Simulation summary

We ran PBEsol on HSE06 geometries on a pair made of a Mn substitutional on Ga and a Li interstitial (Mn(Ga)–Liᵢ) in α-gallium mononitride (charge +1, spin 2, about C1 symmetry, nucleus: Ga with 4 N at 1.88 to 2.00 Å and 1 Li at 2.33 Å, 3.39 Å from the atom with the most spin) and found that its CQ(⁶⁹Ga) is -24.2 MHz and its N↑ − N↓ in the atom's Voronoi cell is 0.017 electrons. We ran r2SCAN on HSE06 geometries on a pair made of a Ca substitutional on Ga and a Cl substitutional on O (Ca(Ga)–Cl(O)) in β-gallium sesquioxide (#12) (charge +2, spin 1, on the Ga site with 4 O at a mean 1.84 Å and the O site with 3 Ga at a mean 1.91 Å, about C1 symmetry, nucleus: Ga with 6 O at 1.90 to 2.20 Å, 2.0 Å from the atom with the most spin) and found that its CQ(⁶⁹Ga) is 18.3 MHz and its N↑ − N↓ in the atom's Voronoi cell is -0.007 electrons.